Computed values

When Ag5PdAl9 (R3) (+3.6% biaxial strain in the (10-10) plane) is calculated with r2SCAN+D3(BJ)-ATM, the electronic density of states near the Fermi level (within about 0.4 eV) is 0.278 states/eV per atom.

When Pd2Pt13 (P-1, triclinic) is calculated with r2SCAN+SOC, the electronic density of states near the Fermi level (within about 0.4 eV) is 1.399 states/eV per atom.

We ran DFT-LDA on Ag3Ba2Sn3SrY3 (Imm2, orthorhombic) and found that its electronic density of states near the Fermi level (within about 0.4 eV) is 0.612 states/eV per atom.

When Al2Ba2S9SnSr (P-3m1, trigonal) is calculated with GGA-PBEsol, the electronic density of states near the Fermi level (within about 0.4 eV) is 0.530 states/eV per atom.

We ran GGA-PBEsol on HgPbSe6Sn4 (P2/m, monoclinic) (biaxially strained by +2% in the (010) plane) and found that its electronic density of states near the Fermi level (within about 0.4 eV) is 0.263 states/eV per atom, its strain energy is 4.703 meV/atom and its ⟨σ_∥⟩ (tension positive) is 1.385 GPa.

When Ti7W5 (Cmmm, orthorhombic) (biaxially strained by -1.5% in the (001) plane) is calculated with r²SCAN, the electronic density of states near the Fermi level (within about 0.4 eV) is 1.302 states/eV per atom, the strain energy is 6.745 meV/atom and the ⟨σ_∥⟩ (tension positive) is -4.136 GPa.

We ran r²SCAN on InPd3Sn2 (P6/mmm, hexagonal) (P6/mmm chemical order, 30% hetero-pairs) and found that its electronic density of states near the Fermi level (within about 0.4 eV) is 0.444 states/eV per atom.

When C12H8N2Te4 (P-1) is calculated with HSE06+D3(BJ), the electronic density of states near the Fermi level (within about 0.4 eV) is 0.071 states/eV per atom.

We ran r²SCAN on GeMoSi2Ti4 (Imm2, orthorhombic) and found that its electronic density of states near the Fermi level (within about 0.4 eV) is 0.615 states/eV per atom.

We ran GGA-PBEsol on AgAuIn5Pd5 (Cm, monoclinic) (biaxially strained by -1% in the (100) plane) and found that its electronic density of states near the Fermi level (within about 0.4 eV) is 0.374 states/eV per atom, its strain energy is 2.673 meV/atom and its ⟨σ_∥⟩ (tension positive) is -2.036 GPa.

We ran r²SCAN on Mn3Co4Ge (Cmmm) and found that its electronic density of states near the Fermi level (within about 0.4 eV) is 0.662 states/eV per atom, its degree of spin polarisation around E_F is 40.06 %, its highest spin moment of any atom is 3.277 μ_B and its configurational energy (I4/mmm ordering taken as zero) is 26.96 meV/atom.

We ran r²SCAN on AlCu3GaHf2Ni (P3m1, trigonal) (pressure: 7.5 GPa) and found that its electronic density of states near the Fermi level (within about 0.4 eV) is 0.381 states/eV per atom.

When Ge5In7 (Pmm2, orthorhombic) is calculated with HSE, the electronic density of states near the Fermi level (within about 0.4 eV) is 0.371 states/eV per atom.

We ran r²SCAN on C2NSi3W6 (P2, monoclinic) (biaxially strained by +1% in the (001) plane) and found that its electronic density of states near the Fermi level (within about 0.4 eV) is 0.437 states/eV per atom.

When GaIn9Pb2 (P4/mmm, tetragonal) (biaxially strained by +1% in the (010) plane) is calculated with r²SCAN, the electronic density of states near the Fermi level (within about 0.4 eV) is 0.466 states/eV per atom.

When GeIr4Si3Zr4 (Pm, monoclinic) (uniaxially strained by -4.5% along [100], zero transverse strain) is calculated with r²SCAN, the electronic density of states near the Fermi level (within about 0.4 eV) is 0.507 states/eV per atom, the strain energy is 37.63 meV/atom and the uniaxial stress (tension positive) is -17.21 GPa.

We ran rVV10 on MoSe8Ti2Zr (C2/m, monoclinic) and found that its electronic density of states near the Fermi level (within about 0.4 eV) is 0.468 states/eV per atom, its degree of spin polarisation around E_F is 18.88 %, its modulus of rigidity (Hill average) is 22.00 GPa, its Young's modulus E in the Hill approximation is 54.68 GPa, its highest spin moment of any atom is 1.176 μ_B and its ν_VRH is 0.242.

When Co9HfZr2 (R-3m, rhombohedral) is calculated with HSE, the electronic density of states near the Fermi level (within about 0.4 eV) is 0.775 states/eV per atom.

We ran r2SCAN+rVV10 on AlN2Nb3 (P6_3/mmc, hexagonal) and found that its electronic density of states near the Fermi level (within about 0.4 eV) is 0.568 states/eV per atom.

When Ba2MnNiAs2N (P1) (spins up-up-down) is calculated with r²SCAN, the electronic density of states near the Fermi level (within about 0.4 eV) is 0.371 states/eV per atom, the degree of spin polarisation around E_F is 24.06 % and the highest spin moment of any atom is 2.714 μ_B.

When Nb3Pt8Zr (Immm, orthorhombic) is calculated with GGA-PBEsol, the electronic density of states near the Fermi level (within about 0.4 eV) is 0.424 states/eV per atom, the modulus of rigidity (Hill average) is 75.89 GPa, the Young's modulus E in the Hill approximation is 206.5 GPa, the ν_VRH is 0.361, the polycrystalline longitudinal sound velocity is 4.599 km s⁻¹ and the S-wave velocity of the polycrystalline material is 2.147 km s⁻¹.

When Ru6TaTi5 (Cmmm, orthorhombic) is calculated with GGA-PBEsol, the electronic density of states near the Fermi level (within about 0.4 eV) is 0.481 states/eV per atom.

We ran GGA-PBEsol on C5GeSi10 (P3m1, trigonal) (pressure: 16 GPa) and found that its electronic density of states near the Fermi level (within about 0.4 eV) is 0.272 states/eV per atom.

We ran GGA-PBEsol on Al2CuO4 spinel (pressure: 9 GPa) and found that its electronic density of states near the Fermi level (within about 0.4 eV) is 0.478 states/eV per atom, its degree of spin polarisation around E_F is -68.39 % and its highest spin moment of any atom is 0.640 μ_B.

When Ag8CaSr3 (C2, monoclinic) (pressure: 1 GPa) is calculated with r²SCAN, the electronic density of states near the Fermi level (within about 0.4 eV) is 0.371 states/eV per atom.

When AlC2Hf7N2 (Pmm2, orthorhombic) (biaxially strained by -1.5% in the (001) plane) is calculated with DFT-LDA, the electronic density of states near the Fermi level (within about 0.4 eV) is 0.490 states/eV per atom.

When AlIr2Zn (P4/mmm, tetragonal) is calculated with rVV10 (remark: doubtful), the electronic density of states near the Fermi level (within about 0.4 eV) is 0.310 states/eV per atom.

We ran HSEsol on Nb2PtV (P4_2/mmc, tetragonal) (ferromagnetically ordered) and found that its electronic density of states near the Fermi level (within about 0.4 eV) is 0.560 states/eV per atom, its degree of spin polarisation around E_F is 2.40 % and its highest spin moment of any atom is 1.095 μ_B.

We ran OFR2 on PdFe15 (Pm-3m) and found that its electronic density of states near the Fermi level (within about 0.4 eV) is 0.849 states/eV per atom, its degree of spin polarisation around E_F is 6.47 % and its highest spin moment of any atom is 2.526 μ_B.

We ran r2SCAN+rVV10 on Mo2O8Ta (P-3m1, trigonal) and found that its electronic density of states near the Fermi level (within about 0.4 eV) is 0.281 states/eV per atom.

When Pu2C3-type C3Y2 (uniaxially strained by -1% along [110]) is calculated with r²SCAN, the electronic density of states near the Fermi level (within about 0.4 eV) is 0.298 states/eV per atom, the strain energy is -1.267 meV/atom and the uniaxial stress (tension positive) is -1.112 GPa.

We ran GGA-PBEsol on UPt4B (P6/mmm) and found that its electronic density of states near the Fermi level (within about 0.4 eV) is 1.438 states/eV per atom, its degree of spin polarisation around E_F is 74.58 % and its highest spin moment of any atom is 2.057 μ_B.